compound & symmetry & system & theory & remark & result \\
\hline
beta-Si3N4 & P6_3/m & boron–oxygen defect pair (B_Si–O_N), defect charge 0, at the N position coordinated by 3 silicon atoms at 1.73 Å & DFT-r2SCAN & such values missed their lab check & defect-induced change in the 1s binding energy of one nitrogen atom 3.8 Å from the center of the defect (initial-state model, relative to the perfect crystal) -0.11 eV; defect-induced change in the 1s binding energy of one nitrogen atom 3.9 Å from the center of the defect (initial-state model, relative to the perfect crystal) -0.16 eV \\
rutile SnO2 & P4_2/mnm & nitrogen–hydrogen defect pair (N_O–H_i), charge +1, spin 1/2, about Cs symmetry, nucleus: Sn with 5 O at 2.03 to 2.07 Å and 1 N at 2.13 Å, 2.13 Å from the atom with the most spin & r2SCAN on HSE06 geometries & a lower, rearranged state exists & Voronoi spin population of the atom -0.006 electrons \\